Calculated properties

compound & symmetry & case & functional & remark & result & measured \\
\hline
NbAs2 & C2/m & (100) surface, 16.3 Å film & SCAN & - & electron work function 4.90 eV & - \\
La2Ni2O5 & P42/m & - & DFT (r2SCAN) & - & VRH shear modulus G 62.99 GPa; VRH Young's modulus 165.3 GPa; elastic stiffness c11 226.1 GPa; elastic stiffness c12 110.0 GPa; elastic stiffness c13 84.53 GPa; elastic stiffness c33 314.1 GPa & - \\
Al$_4$Ni$_3$Ru$_2$Ti & - & film with its surfaces parallel to the (110) planes, approximately 8 Å thick, with Ag on the outermost Al sites & hybrid DFT (HSE06) & - & DOS within ~0.2 eV of E$_F$ 0.407 states/eV per atom & - \\
orthorhombic VBaN$_3$ & Cmcm & - & DFT (r2SCAN) & - & theoretical VBM–CBM gap 0.00 eV & - \\
orthorhombic nickel selenite & Pnma & (100) slab, d$_{slab}$ = 5.8 Å & DFT-PBEsol & not the ground state & electron affinity χ 6.03 eV & - \\
tetragonal CuCeOS & P4/nmm & neutral S self-interstitial (S$_{i}$), 32 atoms/cell & rev-vdW-DF2+SOC & - & DOS within ~0.4 eV of E$_F$ 1.426 states/eV per atom; total spin moment per cell 5.373 μ_B; largest single-site spin moment (m$_{max}$) 0.688 μ_B; magnitude of the largest atomic orbital magnetic moment 0.813 μ_B & - \\
Sr2RuPt3Ge4 & P-4m2 & - & SOGGA & - & DOS within ~0.4 eV of E$_F$ 0.435 states/eV per atom & - \\
orthorhombic CaN$_6$ & Fddd & Se replacing N (Se$_{N}$) (2-fold site), 1-in-36 replacement & DD-r2SCANH & - & theoretical largest energy gap near the Fermi level 3.849 eV; theoretical occupied-unoccupied gap 3.849 eV; total spin moment per cell 1 μ_B; largest single-site spin moment (m$_{max}$) 0.381 μ_B & - \\
GaAg$_2$SrS$_4$ & - & film with its surfaces parallel to the (100) planes, with a thickness of about 10 Å, orientation given in the ordered crystal's own axes & hybrid DFT (HSE06) & - & DOS within ~0.2 eV of E$_F$ 0.315 states/eV per atom & - \\
monoclinic Pt$_2$CoGe$_4$ & C2/m & (110) slab, d$_{slab}$ = 9.5 Å & DFT-PBEsol & - & DOS within ~0.2 eV of E$_F$ 0.393 states/eV per atom & - \\
cubic SnSi$_5$N$_8$ & F$\bar{4}$3m & - & DFT (LDA) & doubtful: it includes the strain energy of another functional's geometry & heat of formation -1.16 eV atom⁻¹ & - \\
monoclinic MoTaS$_3$Te & Pm & Cl replacing S (Cl$_{S}$) (site 1 of 6), 1-in-12 replacement & HSE06+D3(BJ) & - & ΔE$_{sub}$ 0.81 eV & - \\
trigonal Hf$_3$Sc$_2$N$_4$ & P$\bar{3}$m1 & - & PET-OMAD-S (machine-learned potential) & - & heat of formation -1.87 eV atom⁻¹ & - \\
tetragonal Pd$_2$Nb$_3$ & I4/mmm & (101) slab, d$_{slab}$ = 8.3 Å & DFT (r2SCAN) & - & DOS within ~0.2 eV of E$_F$ 0.983 states/eV per atom & - \\
Y6Al2N & Fm-3m & neutral N vacancy, 36-atom cell, from the pure elements & MS-PBEl & doubtful: it includes the strain energy of another functional's geometry & ΔE$_f$ 3.87 eV & - \\
tetragonal Rh$_2$CoFeTi$_8$ & I4/mmm & - & SevenNet-0 (machine-learned potential) & - & VRH shear modulus G 34.92 GPa; VRH Young's modulus 98.02 GPa; highest Gamma-point phonon wavenumber of the calculated cell 235.7 1/cm; Ti$_4$CoRh–Ti$_4$FeRh mixing energy (P4/mmm endmembers as reference) 2.264 meV per atom; Hill-averaged Poisson ratio 0.403; longitudinal wave velocity of the polycrystalline aggregate 5.766 km/s & - \\
Ti4Cu2O & Fd-3m & Nb substituting for Cu, 1 in 8 & HSE03 & - & total spin moment per cell 7.116 μ_B; largest single-site spin moment (m$_{max}$) 0.545 μ_B & - \\
fcc Ir & Fm-3m & (311) surface, 13.9 Å film & HSE03 & - & electron work function 5.32 eV & Ir (fcc (A1), Fm-3m): work function = 5.4 eV \\
orthorhombic Cu$_2$LiCsBr$_4$ & I222 & - & hybrid DFT (HSE06) & - & a-axis lattice constant 6.745 Å; unit-cell edge length b 8.661 Å; unit-cell edge length c 9.327 Å; mass density 3.575 g/cc; ⟨d$_{NN}$⟩ 2.495 Å; shortest interatomic distance 2.272 Å & - \\
BaRh2Sb & R-3m & (10-10) surface, 5.2 Å film & hybrid DFT (HSE06) & - & DOS within ~0.2 eV of E$_F$ 0.413 states/eV per atom & - \\
triclinic CuAg$_2$AsO$_4$ & P1 & Cd replacing Cu (Cd$_{Cu}$), Cd doping level: 20% & DFT (r2SCAN) & - & a-axis lattice constant 5.033 Å; unit-cell edge length b 5.087 Å; unit-cell edge length c 5.351 Å; average bond length at the dopant site (2 nearest neighbors) 2.184 Å; volume change per atom 2.732 % & - \\
Pb7S3Se3Te & Cm & neutral Te-on-Pb antisite (site 3 of 7), 42-atom cell, from the pure elements & DFT-PBEsol & doubtful: it relaxed to a cell whose proportions differ from the given one's by over 8% & ΔE$_f$ 1.99 eV & - \\
Ti4Ta4C7N & C2/m & close pair & r2SCAN+SOC & - & DOS within ~0.4 eV of E$_F$ 0.287 states/eV per atom & - \\
orthorhombic GaTi$_2$ & Cmcm & (001) slab, d$_{slab}$ = 6.8 Å & DFT-PBEsol & - & theoretical VBM–CBM gap 0.00 eV & - \\
tetragonal Mo$_5$VTi$_2$ & I4/mmm & neutral Ti on the Mo site (Ti$_{Mo}$) (next to 8 Mo), 32 atoms/cell & MVS & - & DOS within ~0.4 eV of E$_F$ 1.109 states/eV per atom & - \\
orthorhombic CuPt$_3$Mn & Cmcm & - & DFT (r2SCAN) & not the ground state & DOS within ~0.2 eV of E$_F$ 0.697 states/eV per atom; spin polarization around the Fermi energy 14.82 %; largest single-site spin moment (m$_{max}$) 4.054 μ_B & - \\
triclinic Nb$_2$TaSi$_4$Ge$_2$ & P1 & - & WC & - & atomic volume 14.9 Å³/atom & - \\
orthorhombic Mo$_2$TiWSe$_8$ & Pmm2 & neutral Se-site vacancy (V$_{Se}$) (next to 2 Mo and 1 Ti), 24 atoms/cell & r2SCAN+rVV10 & - & DOS within ~0.4 eV of E$_F$ 0.228 states/eV per atom & - \\
rhombohedral ZnNi$_3$O$_7$ & R$\bar{3}$ & - & DFT (r2SCAN) & - & theoretical largest energy gap near the Fermi level 1.227 eV; theoretical occupied-unoccupied gap 1.227 eV & - \\
MgGeAs2 & I-42d & - & PET-OMat-S+D3(BJ) (machine-learned potential) & - & atomic volume 24.6 Å³/atom & - \\
Au2FeCoF12 & P-1 & - & r2SCAN+rVV10 & - & net magnetization 0.56 μB/atom & - \\
HfNbTi3C5 & R3m & - & DFT-PBEsol & - & DOS within ~0.4 eV of E$_F$ 0.225 states/eV per atom & - \\